amorphous InGaZnO4 (cooled at 3 K/ps), In atom (bonded to 6 O at 2.12 to 2.49 Å), defect-free, quenched sample 4; HSE06 on r²SCAN geometries (remark: such values missed their lab check, which had only other elements; a learned potential made the glass; the sign means little, as η is near 1); ¹¹⁵In quadrupolar coupling constant C_Q: -150 MHz